Calculated properties

polar orthorhombic (Pca21) Hf0.25Zr0.75O2 with Mg on 6.25% of the cation sites and compensating vacancies on 3.12% of the O sites (stress-free, one quasi-random Zr23Hf7Mg2O62 cell, uniform polarization reversal with the polar and spacer layers swapping roles) was studied in HSE06 on r2SCAN+rVV10 geometries, where its calculated band gap (at the transition state) equals 5.36 eV. Within BEEF-vdW on rev-vdW-DF2 geometries, an ordered monolayer of the phosphonic acid C6H6F9O3P (R-PO(OH)2 → RPO3H* + ½ H2, R = 1H,1H,2H,2H-perfluorohexyl) on (111) face of bare rhodium (Γ = 3.22 molecules nm⁻², 2/cell) (remark: not checked against measurements) is found to have a reaction energy per molecule relative to the uncoated surface and gas-phase molecules (negative = favorable) of -1.35 eV and a Φ_bare of 5.37 eV. The band of the skeletal bend at CH bonded to two C and Ru (mixed with the antisymmetric Ru-C stretch of CH bonded to two C and Ru; 3 modes per cell) at the reacting site after the step RuCp2 → C10H9Ru* + H* (RuCp2 dissociates at a C-H bond of a ring) on Ru(0001) covered by a quarter monolayer of hcp-hollow O in a (2×2) structure (cell area 1.0 nm²) was studied in rev-vdW-DF2 (remark: not checked against measurements; the product may have lower forms), where its out-of-plane IR intensity per cell equals 0.3 km/mol. Decohesion at a (100) layer of molybdenum atoms substituting for titanium in cubic TiN (space group Fm-3m, no. 225) (Mo sheet, 2.79 per nm² or 1 per 4 primitive cells of the plane, charge-balanced cell, separation between atomic planes 2.12 Å apart, outermost atoms Ti and N on either side) was studied in PBEsol on rescaled r2SCAN geometries (remark: not checked against measurements), where its change in relaxed ideal work of fracture per Mo atom (energy at the new surface minus that in the bulk, negative if embrittling) equals -0.06 eV, its relative change in relaxed work of separation with respect to the pure crystal equals -0.9 % and its relaxed work of separation W_sep (both surfaces combined) equals 2.95 J m-2. SiMe3Cl adsorbed on bare tetragonal SrTiO3(001), SrO-ended (coverage 0.83 per nm², reacted: split into SiC3H9 (on O) and Cl (on Sr), 1 Si-Cl bond opened) was studied in r2SCAN+rVV10 (remark: not checked against measurements; the real surface's reconstruction is left out; other products may be lower), where its reactive adsorption energy from the gas (negative if exothermic) equals -2.82 eV. Substitutional potassium on the hafnium site in monoclinic HfO2 was studied in DD-RSH-CAM, where its distance of the K atom from the lattice site, charge +1 equals 0.30 Å. Substitutional tantalum on the silicon site in 4H-SiC (4H polytype, silicon k site, 0 charge state, spin-1/2, approximate point group C1) was studied in hybrid DFT (HSE06) (remark: not fully relaxed), where its N↑ − N↓ summed over all C atoms equals 0.19 electrons, its N↑ − N↓ summed over all Si atoms equals 0.20 electrons and its N↑ − N↓ summed over all Ta atoms equals 0.60 electrons. Substitutional rhodium on the gallium site in cubic ordered Ga0.875Al0.125As (space group F-43m, no. 216) (atomically ordered alloy, substitution at the 4a Wyckoff site, 4 neighbouring As atoms, average site–As distance 2.46 Å) was studied in DFT (r2SCAN), where its Bader charge on Rh for defect charge state q = +2 equals -0.05 e, its Bader charge on Rh for defect charge state q = +1 equals -0.06 e, its Bader charge on Rh for defect charge state q = 0 equals -0.12 e, its Bader charge on Rh for defect charge state q = -1 equals -0.14 e and its Bader charge on Rh for defect charge state q = -2 equals -0.16 e. A Zn atom (bonded to 4 O; to 5 O without the defect; 3.45 Å from the defect) at an O vacancy with one H 2.5 Å away (charge -1; as H on metal; the missing O was bonded to 2 In and 2 Zn; the metals nearest to the vacant site are In at 1.6 Å, In at 1.9 Å, In at 2.5 Å, Zn at 2.5 Å and Zn at 2.8 Å) in a-In–Ga–Zn–O with cation ratio In:Ga:Zn = 5:1:6 was studied in DFT (r2SCAN) (remark: such values missed their lab check; a learned potential made the glass; it may ionize in a larger cell; metals trap two of the electrons, and in HSE06 such forms are almost never as stable as charge +1; includes a lasting rearrangement of the glass), where its ⁶⁷Zn NMR quadrupolar coupling parameter C_Q equals 16.9 MHz and its EFG asymmetry parameter η equals 0.32. Within r2SCAN ΔSCF on r2SCAN+rVV10 geometries, a surface Al atom (bonded to F and 4 O, and to C of the adsorbate; 1.8 Å below the adsorbate-free surface's top heavy atom) beside intact adsorbed CF2 on amorphous Al2O3 with 7.2 F atoms/nm² (surface coverage 0.90 nm⁻²) (remark: its lab check passed, but had no case like this; one small patch, and a learned potential made the glass; the surface is metastable, as it has a lower form; its calibration, in a metal, may not carry over; at best metastable, as a reacted form is lower) is found to have a BE(Al 2p3/2) relative to E_vac of the surface prior to adsorption (single-line experimental calibration) of 81.78 eV. Within rev-vdW-DF2, MoI4 on Si-terminated tetragonal MoSi2(112) with 7.3 preadsorbed H atoms per nm² (surface cell area 1.24 nm²) (remark: the surface itself rearranges; the layer rearranges into a higher form than its reference, and a lower one may exist; it may split as it lands) is found to have a shortest Mo–Si bond length between adsorbate and surface of 2.39 Å, a shortest Mo_ads–Mo_surf distance of 3.27 Å, a shortest I–Si bond length between adsorbate and surface of 2.64 Å and a maximum Mo–I bond distance in the adsorbate of 2.94 Å. A surface Ni atom (bonded to 6 Si, and to Ru of the adsorbate; 1.3 Å below the adsorbate-free surface's top heavy atom) beside intact adsorbed RuCp2 on clean NiSi(010) (Pnma setting, b the shortest axis) (surface coverage 0.89 nm⁻²) was studied in RPBE ΔSCF on r2SCAN+rVV10 geometries (remark: its lab check passed, but had no case like this; the thin slab distorts; the surface is metastable, as it has a lower form; partly dissociated, with a bond stretched by over 18%; its calibration, in a metal, may not carry over), where its EB(Ni 2p3/2) (EF = 0, calibrated to one experimental line) equals 853.32 eV. Within rev-vdW-DF2, the reaction AlH(CH3)2* → AlH(CH3)* + CH3* on Al-terminated RuAl(100) precovered with 1.9 dmbd per nm² (1.61 nm² cell, dmbd: 2,3-dimethylbutadiene) (remark: this method missed its lab check on clean surfaces' barriers; the clean surface's cell may differ in width) is found to have a TS energy shift, covered minus clean surface, gas-referenced of 0.38 eV. Within rev-vdW-DF2//r2SCAN+rVV10, the etch step (*Si)2(*SiH)SiH + H2O(g) + NH3(g) → (*Si)2(*SiH)Si(OH) + H2(g) + NH3(g) (H2O replacing H, with NH3 as the proton's relay) on Si(100)-(2×1) passivated with one H per dimer atom (two per dimer) (1.18 nm² surface cell) (remark: r2SCAN+rVV10 missed its lab check on barriers; the saddle may be that of another motion) is found to have an ETS relative to the separated reactants of 0.05 eV. cation-codoped polar orthorhombic ZrO2 containing La (12.5% of cation sites) and Mo (6.25% of cation sites) (unstressed, one Zr26La4Mo2O64 SQS, uniform polarization inversion, SA-type oxygen displacement across the cation planes, Pbcm structure on the path) was studied in DFT (LDA) (remark: the same calculation in r2SCAN+rVV10 missed its lab check; real films switch at far lower fields), where its ideal coercive field from the steepest point of the switching energy profile, forward equals 15.4 MV/cm and its homogeneous-switching coercive field from the path's steepest slope, backward equals 18.6 MV/cm. the 180° domain boundary on (11-20) in wurtzite AgI (armchair IDB) was studied in HSE06 on r2SCAN+rVV10 geometries (remark: not checked against measurements; the functionals may have ended in unlike forms of the wall; a lower form on the path isn't counted), where its wall energy equals 81.1 mJ/m². Within LAK on r2SCAN geometries, an In atom (bonded to 5 O; to 6 O without the defect; 2.66 Å from the defect) at an O vacancy holding two H (charge +2; as one H on metal and a hydroxyl; the missing O was bonded to 1 In, 2 Ga and 1 Zn; nearest metals Ga at 1.7 Å, Zn at 2.0 Å, In at 2.2 Å, Ga at 2.9 Å and In at 3.8 Å) in amorphous In-Ga-Zn oxide (In:Ga:Zn = 2:1:1) (remark: such values missed their lab check, which had only other elements; a learned potential made the glass) is found to have a quadrupole coupling constant C_Q of ¹¹⁵In of -201 MHz. interstitial H near the Si4O5N2/Si(001) interface (amorphous Si4O5N2 layer, 0.0 Å away from interface 1, bonded to 1 silicon atom(s) when the charge is +1 and 1 when it is -1) was studied in hybrid DFT (HSE06) (remark: one site in one model; includes a wider rearrangement of the stack; its rebonding leaves an atom further out short of a bond; not converged with the cell's size; this method missed its lab check), where its trap energy ET − EV for the 0/-1 transition, referenced to the Si valence band equals 0.62 eV, its Ec − E(0/-1), Si equals 0.50 eV, its Fermi level above the amorphous Si4O5N2 VBM at which charge states 0 and -1 have equal formation energy equals 3.12 eV and its trap level (0/-1) below EC of a-Si4O5N2 equals 2.89 eV. the reaction Al(C2H5)2(hfac)* → Al(C2H5)2* + hfac* on Al/Cu-terminated η2-CuAl(001) (axes b < c < a) (hfac: hexafluoroacetylacetonate) was studied in harmonic transition-state theory on RPBE//rev-vdW-DF2 (remark: a lower path, on which other bonds change too, may exist; only an estimate, as no saddle converged), where its log10 of the forward rate constant in s⁻¹ at 200 °C equals -3.7, its log10 of the forward rate constant in s⁻¹ at 300 °C equals -0.6, its log10 of the forward rate constant in s⁻¹ at 400 °C equals 1.6, its base-10 logarithm of the per-site reverse rate constant in s⁻¹ at 300 °C and unit coverages equals 2.0 and its log10 of the reaction probability per incident gas molecule at 300 °C equals -15.1. gaseous GeMeEt (name: ethyl(methyl)germanium) was studied in G0W0@ωB97X-D3(BJ)//ωB97X-D3(BJ), where its vertical ionization energy from occupied level 1 (counted from the HOMO, degenerate levels as one) equals 8.2 eV, its vertical ionization energy from occupied level 2 (counted from the HOMO, degenerate levels as one) equals 10.1 eV, its vertical ionization energy from occupied level 3 (counted from the HOMO, degenerate levels as one) equals 12.6 eV, its vertical ionization energy from occupied level 4 (counted from the HOMO, degenerate levels as one) equals 12.9 eV, its vertical ionization energy from occupied level 5 (counted from the HOMO, degenerate levels as one) equals 14.1 eV and its vertical ionization energy from occupied level 6 (counted from the HOMO, degenerate levels as one) equals 15.2 eV. Ca on Ga's site next to Si on Ga's site in wurtzite GaN (space group P63mc) (net spin 1 μB at charge +1 and 0 μB at charge 0) was studied in DD-r2SCAN (remark: such barriers missed their lab check, and real ones can be far lower), where its classical electron-capture energy barrier from the crossing of the configuration-coordinate curves, initial charge +1 equals 2.31 eV. Within hybrid DFT (HSE06), interstitial Cr in InAlP2 (space group P-4m2) (remark: a lower state may be missing; a further charge may be stable; this method missed its lab check) is found to have a lowest charge state that is stable of 0.00 e. Ag on Ta's site in ferroelectric LiTaO3 (space group R3c) was studied in DD-RSH-CAM, where its shortest Ag–O bond length, q = -4 equals 2.20 Å and its distance of the Ag atom from the lattice site, charge -4 equals 0.19 Å. Within ωB97M-V/SMD//B3LYP-D4, the second transition state in the aqueous oxidation of the Si-Ge bond of Si(OH)3-GeH3 (a cluster model of SiGe) by H2O2 with HCl (3 further explicit waters, etchant at 1 mol/L, its parts already together, multistep oxidation; at this point: Ge-O forms, Si-Ge breaks, O-O breaks and H transfer) is found to have a WBI of the Si–Ge bond to the leaving group of 0.64, an intrinsic atomic orbital (IAO) charge on the Si center of 1.64 e and an IAO partial charge of the leaving germanium atom of 0.15 e. Within DFT (r2SCAN), an H atom (neighbours Zn at 1.65 Å (which has 3 O), Zn at 1.70 Å (3 O); nearest O at 2.54 and 2.60 Å) at an O vacancy with one H 2.8 Å away (charge -1; as H on metal; the missing O was bonded to 2 Ga and 1 Zn; the metals nearest to the vacant site are Ga at 1.5 Å, Zn at 1.9 Å, Ga at 2.1 Å, Zn at 3.3 Å and Ga at 3.4 Å) in amorphous GaZnO_x (Ga/Zn = 1/1) (remark: such values missed their lab check, which had only other elements; a learned potential made the glass; metals trap two of the electrons) is found to have a quadrupolar coupling C_Q(²H) of 0.066 MHz and an EFG asymmetry parameter η of 0.30. Within r2SCAN on HSE06 geometries, P on Si's site next to P on Si's site in HfSiO4 (space group I41/amd) (charge -1, spin 1/2, about C1 symmetry, nucleus: P with 3 O at 1.55 to 1.58 Å and 1 P at 2.23 Å, part of the defect, 2.23 Å from the atom with the most spin) (remark: this charge is never the stable one; the isotropic part lacks core polarization) is found to have a ³¹P Fermi contact hyperfine constant of 568 MHz and a ³¹P dipolar HFC A_dip (A∥ = A_iso + 2A_dip) of 27.3 MHz. Within r2SCAN+rVV10, the reaction GeH4(g) → GeH3* + H* (dissociative adsorption; GeH3 goes to the Al atom and H to the As atom) at two bonded surface atoms (bare Al and bare As) on clean AlAs(110) (1.36 nm² cell) (remark: this method missed its lab check on barriers) is found to have an activation energy Ea measured from the adsorbed state of 1.07 eV, an energy of the transition state with respect to the infinitely separated reactants of 0.61 eV and an energy barrier in the reverse direction of 0.63 eV. The hydrogen–vacancy complex (H_i–V_O) in low quartz (SiO2) (overall spin moment 0 μB when the defect charge is +1, 1 μB when it is 0) was studied in DD-r2SCAN (remark: one charge is never the lowest (negative U); one vibration describes it poorly; such values missed their lab check), where its Huang–Rhys factor S for relaxation in charge state +1 from the geometry of charge state 0 equals 86, its effective harmonic phonon energy of the q = +1 potential energy curve in the +1/0 configuration coordinate diagram equals 34 meV, its effective harmonic phonon energy of the q = 0 potential energy curve in the +1/0 configuration coordinate diagram equals 17 meV and its free-to-bound emission linewidth at 0 K (hole capture in charge state 0) equals 0.54 eV. Within r2SCAN with half a core hole, an O atom (of a hydroxyl; neighbours Ga at 1.92 Å (which has 4 O), Zn at 2.01 Å (4 O), Zn at 2.28 Å (5 O); H at 1.025 Å; 1.02 Å from the defect) at interstitial H (charge +1; as a hydroxyl; nearest metals Ga at 2.2 Å, Ga at 2.4 Å, Zn at 2.5 Å, Zn at 2.7 Å and Zn at 2.9 Å) in amorphous GaZnO_x (Ga/Zn = 1/2) (remark: such values missed their lab check; a learned potential made the glass) is found to have an O K-edge XANES onset shift (same atom, with defect minus without) of 1.68 eV and a change in oxygen K-edge X-ray absorption centroid energy from that of the same atom without the defect of 1.05 eV. Vacancy-mediated bismuth diffusion in hexagonal TaN (space group P-62m, no. 189) (substitutional on the Ta site, paired with a Ta vacancy, chemical potentials limited by the elemental phases or spontaneous vacancy formation, competing compounds neglected) was studied in PBEsol on r2SCAN geometries (remark: the same calculation in r2SCAN missed its lab check; may not be converged with the cell's size; diffusion in real samples may be far faster), where its activation energy of diffusion with equilibrium vacancies, Ta-rich equals 7.66 eV and its activation energy of diffusion with equilibrium vacancies, N-rich equals 4.97 eV. a free-standing 6-cation-layer film of hexagonal P-3m1 La2O3 with (01-11) faces (Miller indices referred to a 3.9 × 3.9 × 6.1 Å cell, 2×1 surface cell, 8 H2O adsorbed per 55 Å² cell on each surface) was studied in r2SCAN+rVV10 (remark: not checked against measurements), where its ΔE with bulk hexagonal (P-3m1) and free H2O at 0 K as references equals -436.8 meV per cation. gaseous Fe(CO)3(CNMe) (name: tricarbonyl(methyl isocyanide)iron) was studied in binary-encounter-Bethe (BEB) theory on G0W0 levels//ωB97X-D3(BJ) (remark: not checked against measurements; a ground state's spin is unsure), where its total cross section for ionization by electron impact at 50 eV equals 18.2 Å², its total cross section for ionization by electron impact at 70 eV equals 20.1 Å², its total cross section for ionization by electron impact at 100 eV equals 20.5 Å², its total cross section for ionization by electron impact at 200 eV equals 17.6 Å², its total cross section for ionization by electron impact at 500 eV equals 11.1 Å² and its total cross section for ionization by electron impact at 1000 eV equals 6.97 Å².